Simulation summary

[PBEsol barriers and modes in the five-frequency model] Au-doped Cu (dilute limit, −1.5 GPa, 620 °C) (remark: positive pressure is hydrostatic tension): log10 impurity diffusivity [cm^2/s] = -13.83